Calculated properties

1. Al(iPr)3 adsorbed on α-cristobalite SiO2(101) with 4.9 single silanols per nm², molecular adsorbate, areal density 0.61 nm⁻²: RPBE-D3//r2SCAN+rVV10 (remark: the same calculation in r2SCAN+rVV10 missed its lab check) adsorption energy E_ads (negative = exothermic) -1.16 eV